When (2,4-dimethylpentadienyl)(ethylcyclopentadienyl)ruthenium adsorbed on bare W(110) (molecular adsorption, coverage 0.88 nm⁻²) is calculated with r2SCAN+rVV10 (remark: partly dissociated, with a bond stretched by over 18%), the deformation energy of the surface is 0.49 eV, the deformation energy of the adsorbate is 7.12 eV, the interaction energy of the deformed adsorbate and surface is -11.52 eV and the nonlocal correlation contribution to the adsorption energy (dispersion) is -1.51 eV. We ran r2SCAN+rVV10 on acetylacetone (enol) adsorbed on hydroxylated bixbyite In2O3(111), with 3.4 bridging OH per nm² (coverage 0.56 per nm², intact) (remark: at best metastable, as a reacted form is lower in r2SCAN+rVV10; a bond of the surface opens) and found that its deformation energy of the surface is 1.54 eV, its deformation energy of the adsorbate is 2.16 eV, its interaction energy of the deformed adsorbate and surface is -5.02 eV and its nonlocal correlation contribution to the adsorption energy (dispersion) is -0.61 eV. When H2Se adsorbed on amorphous SiO2 with 4.1 OH per nm² (coverage 0.69 per nm², intact) is calculated with r2SCAN+rVV10 (remark: one small patch, and a learned potential made the glass; the surface is metastable, as it has a lower form), the deformation energy of the surface is 0.02 eV, the deformation energy of the adsorbate is 0.00 eV, the interaction energy of the deformed adsorbate and surface is -0.52 eV, the nonlocal correlation contribution to the adsorption energy (dispersion) is -0.15 eV, the change in vibrational zero-point energy (ZPE) due to adsorption is 0.06 eV and the highest normal-mode wavenumber of the adsorbate in the harmonic approximation is 2447 1/cm. We ran r2SCAN+rVV10 on Hf(NMe2)4 adsorbed on TiN(111), with a full layer of NH in the places of the next N (molecular adsorption, coverage 0.68 nm⁻²) (remark: an idealized termination) and found that its deformation energy of the surface is 0.03 eV, its deformation energy of the adsorbate is 0.13 eV, its interaction energy of the deformed adsorbate and surface is -1.02 eV and its nonlocal correlation contribution to the adsorption energy (dispersion) is -0.74 eV. When H2O2 on 1 ML H-capped 4H-SiC(0001) (one H atop each top Si) (molecular adsorption, coverage 1.02 nm⁻²) is calculated with r2SCAN+rVV10 (remark: at best metastable, as a reacted form is lower in r2SCAN+rVV10), the deformation energy of the surface is 0.00 eV, the deformation energy of the adsorbate is 0.00 eV, the interaction energy of the deformed adsorbate and surface is -0.17 eV, the nonlocal correlation contribution to the adsorption energy (dispersion) is -0.10 eV, the change in vibrational zero-point energy (ZPE) due to adsorption is 0.02 eV and the highest normal-mode wavenumber of the adsorbate in the harmonic approximation is 3748 1/cm. We ran r2SCAN+rVV10 on SiMe3(OMe) adsorbed on Ru(0001), with a quarter layer of O in hcp hollows (2×2) (molecular adsorption, coverage 0.99 nm⁻²) and found that its deformation energy of the surface is 0.08 eV, its deformation energy of the adsorbate is 0.09 eV, its interaction energy of the deformed adsorbate and surface is -1.14 eV and its nonlocal correlation contribution to the adsorption energy (dispersion) is -0.61 eV. We ran r2SCAN+rVV10 on Ta(NtBu)(NEt2)3 adsorbed on fluorinated monoclinic HfO2(-111), with 18.3 F per nm² (molecular adsorption, coverage 0.57 nm⁻²) (remark: the surface is metastable, as it has a lower form; a bond of the surface opens) and found that its deformation energy of the surface is 2.60 eV, its deformation energy of the adsorbate is 1.45 eV, its interaction energy of the deformed adsorbate and surface is -5.74 eV and its nonlocal correlation contribution to the adsorption energy (dispersion) is -0.83 eV. We ran r2SCAN+rVV10 on Hf(OtBu)4 adsorbed on bare Cu2O(111) (coverage 0.81 per nm², intact) and found that its deformation energy of the surface is 1.23 eV, its deformation energy of the adsorbate is 2.68 eV, its interaction energy of the deformed adsorbate and surface is -7.30 eV and its nonlocal correlation contribution to the adsorption energy (dispersion) is -1.60 eV. We ran r2SCAN+rVV10 on AlHMe2 adsorbed on hydroxylated α-Al2O3(0001), with 15.3 bridging OH per nm² (molecular adsorption, coverage 0.73 nm⁻²) and found that its deformation energy of the surface is 0.42 eV, its deformation energy of the adsorbate is 0.59 eV, its interaction energy of the deformed adsorbate and surface is -2.90 eV and its nonlocal correlation contribution to the adsorption energy (dispersion) is -0.32 eV. When tBuCOOH adsorbed on bare Co(0001) (molecular adsorption, coverage 1.19 nm⁻²) is calculated with r2SCAN+rVV10, the deformation energy of the surface is 0.10 eV, the deformation energy of the adsorbate is 0.17 eV, the interaction energy of the deformed adsorbate and surface is -1.36 eV and the nonlocal correlation contribution to the adsorption energy (dispersion) is -0.47 eV. When HfCp(NMe2)3 adsorbed on bare MgO(100) (molecular adsorption, coverage 0.71 nm⁻²) is calculated with r2SCAN+rVV10, the deformation energy of the surface is 0.17 eV, the deformation energy of the adsorbate is 0.77 eV, the interaction energy of the deformed adsorbate and surface is -1.88 eV and the nonlocal correlation contribution to the adsorption energy (dispersion) is -0.82 eV. When SO2 adsorbed on bare anatase TiO2(101) (coverage 0.86 per nm², intact) is calculated with r2SCAN+rVV10, the deformation energy of the surface is 3.26 eV, the deformation energy of the adsorbate is 0.54 eV, the interaction energy of the deformed adsorbate and surface is -4.82 eV, the nonlocal correlation contribution to the adsorption energy (dispersion) is -0.28 eV, the change in vibrational zero-point energy (ZPE) due to adsorption is 0.08 eV and the highest normal-mode wavenumber of the adsorbate in the harmonic approximation is 977 1/cm. We ran r2SCAN+rVV10 on trimethylsilyl chloride on clean Al(111) (molecular adsorption, coverage 0.91 nm⁻²) and found that its deformation energy of the surface is 0.00 eV, its deformation energy of the adsorbate is 0.00 eV, its interaction energy of the deformed adsorbate and surface is -0.38 eV and its nonlocal correlation contribution to the adsorption energy (dispersion) is -0.25 eV. When H2S adsorbed on the clean ZrN(100) surface (molecular adsorption, coverage 0.73 nm⁻²) is calculated with r2SCAN+rVV10 (remark: the program warned about an electronic state; at best metastable, as a reacted form is lower in r2SCAN+rVV10), the deformation energy of the surface is 0.03 eV, the deformation energy of the adsorbate is 0.00 eV, the interaction energy of the deformed adsorbate and surface is -0.70 eV, the nonlocal correlation contribution to the adsorption energy (dispersion) is -0.19 eV, the change in vibrational zero-point energy (ZPE) due to adsorption is 0.04 eV and the highest normal-mode wavenumber of the adsorbate in the harmonic approximation is 2572 1/cm. When BF3 on the hydroxylated (0001) surface of hexagonal La2O3 carrying 10.0 OH groups per nm² (molecular adsorption, coverage 0.83 nm⁻²) is calculated with r2SCAN+rVV10 (remark: one of several forms of this termination; the surface is metastable, as it has a lower form), the deformation energy of the surface is 0.67 eV, the deformation energy of the adsorbate is 2.14 eV, the interaction energy of the deformed adsorbate and surface is -5.28 eV, the nonlocal correlation contribution to the adsorption energy (dispersion) is -0.21 eV, the change in vibrational zero-point energy (ZPE) due to adsorption is 0.03 eV and the highest normal-mode wavenumber of the adsorbate in the harmonic approximation is 1163 1/cm. We ran r2SCAN+rVV10 on CoCp(CO)2 adsorbed on hydroxylated bixbyite Y2O3(111), with 3.1 bridging OH per nm² (molecular adsorption, coverage 0.52 nm⁻²) (remark: a bond of the surface opens) and found that its deformation energy of the surface is 2.87 eV, its deformation energy of the adsorbate is 1.96 eV, its interaction energy of the deformed adsorbate and surface is -6.58 eV and its nonlocal correlation contribution to the adsorption energy (dispersion) is -0.52 eV. When bis(N,N'-diisopropylacetamidinato)nickel adsorbed on bare Cu(111) (molecular adsorption, coverage 0.67 nm⁻²) is calculated with r2SCAN+rVV10, the deformation energy of the surface is 0.34 eV, the deformation energy of the adsorbate is 1.64 eV, the interaction energy of the deformed adsorbate and surface is -4.17 eV and the nonlocal correlation contribution to the adsorption energy (dispersion) is -1.63 eV. When SiH3(NMe2) adsorbed on Ge(100)-(2×1), with one H on each dimer atom (molecular adsorption, coverage 0.78 nm⁻²) is calculated with r2SCAN+rVV10, the deformation energy of the surface is 0.01 eV, the deformation energy of the adsorbate is 0.01 eV, the interaction energy of the deformed adsorbate and surface is -0.39 eV and the nonlocal correlation contribution to the adsorption energy (dispersion) is -0.29 eV. We ran r2SCAN+rVV10 on atomic F adsorbed on diamond(111), with one H on each top C atom (adsorbate loading of 1.14 per nm²) (remark: the gap nearly closes, so it's sensitive to the cell and method; at best metastable, as a reacted form is lower in r2SCAN+rVV10) and found that its deformation energy of the surface is 0.04 eV, its interaction energy of the deformed adsorbate and surface is -1.59 eV, its nonlocal correlation contribution to the adsorption energy (dispersion) is -0.05 eV, its change in vibrational zero-point energy (ZPE) due to adsorption is 0.01 eV and its highest normal-mode wavenumber of the adsorbate in the harmonic approximation is 177 1/cm. We ran r2SCAN+rVV10 on SiF2 adsorbed on Ir(111), with a quarter layer of O in fcc hollows (2×2) (coverage 0.98 per nm², intact) (remark: a bond of the surface opens) and found that its deformation energy of the surface is 2.07 eV, its deformation energy of the adsorbate is 0.02 eV, its interaction energy of the deformed adsorbate and surface is -6.07 eV, its nonlocal correlation contribution to the adsorption energy (dispersion) is -0.27 eV, its change in vibrational zero-point energy (ZPE) due to adsorption is 0.09 eV and its highest normal-mode wavenumber of the adsorbate in the harmonic approximation is 934 1/cm. We ran r2SCAN+rVV10 on NEt3 adsorbed on Si(100)-(2×1), with one H on each dimer atom (molecular adsorption, coverage 0.85 nm⁻²) and found that its deformation energy of the surface is 0.00 eV, its deformation energy of the adsorbate is 0.02 eV, its interaction energy of the deformed adsorbate and surface is -0.40 eV and its nonlocal correlation contribution to the adsorption energy (dispersion) is -0.32 eV. When SiH(NMe2)3 adsorbed on bare NiSi(010), in the setting Pnma, whose b is the shortest axis (coverage 0.89 per nm², intact) is calculated with r2SCAN+rVV10 (remark: the thin slab distorts; the surface is metastable, as it has a lower form; at best metastable, as a reacted form is lower in r2SCAN+rVV10), the deformation energy of the surface is 0.31 eV, the deformation energy of the adsorbate is 1.89 eV, the interaction energy of the deformed adsorbate and surface is -4.13 eV and the nonlocal correlation contribution to the adsorption energy (dispersion) is -0.82 eV. We ran r2SCAN+rVV10 on H2S/InP(100)-(2×2), P dimers with one H apiece (molecular adsorption, coverage 0.72 nm⁻²) and found that its deformation energy of the surface is 0.01 eV, its deformation energy of the adsorbate is 0.00 eV, its interaction energy of the deformed adsorbate and surface is -0.39 eV, its nonlocal correlation contribution to the adsorption energy (dispersion) is -0.15 eV, its change in vibrational zero-point energy (ZPE) due to adsorption is 0.03 eV and its highest normal-mode wavenumber of the adsorbate in the harmonic approximation is 2696 1/cm. We ran r2SCAN+rVV10 on NO adsorbed on the clean AlN(10-10) surface (molecular adsorption, coverage 1.08 nm⁻²) and found that its deformation energy of the surface is 0.61 eV, its deformation energy of the adsorbate is 1.71 eV, its interaction energy of the deformed adsorbate and surface is -3.94 eV, its nonlocal correlation contribution to the adsorption energy (dispersion) is -0.13 eV, its change in vibrational zero-point energy (ZPE) due to adsorption is 0.06 eV and its highest normal-mode wavenumber of the adsorbate in the harmonic approximation is 1025 1/cm.